When S substituting for Se in MoCu3Se4 (P-43m) (1 in 16) is calculated with r²SCAN, the lattice parameter a is 5.595 Å, the mean dopant-site bond length (CN = 4) is 2.298 Å and the change in cell volume per atom is -0.576 %.
When I substituting for Br in Cs2PbGeBr6 (I4/mmm) (1 in 18) is calculated with HSE, the lattice parameter a is 8.239 Å, the c-axis lattice parameter is 11.52 Å, the mean dopant-site bond length (CN = 2) is 3.046 Å and the change in cell volume per atom is 2.162 %.
When a silver atom occupying an iridium lattice site (Ag_Ir) (next to 6 Ir and 6 Ta) in Ir5Ta4 (I4/mmm, No. 139) (1 in 15) is calculated with r²SCAN, the lattice parameter a is 8.507 Å, the c-axis lattice parameter is 3.944 Å, the mean dopant-site bond length (CN = 12) is 2.820 Å and the change in cell volume per atom is 0.572 %.
We ran r²SCAN on Cl substituting for S (next to 4 Cd) in CdZnSSe (P3m1) (6.25% Cl) and found that its lattice parameter a is 4.069 Å, its c-axis lattice parameter is 27.04 Å, its mean dopant-site bond length (CN = 4) is 2.738 Å and its change in cell volume per atom is 0.968 %.